compound	space group	system	method	remark	calculated Eg (LDA) [eV]
Er2Ba3O6	R-3c	compare: mixture	LDA	4f levels left out	3.40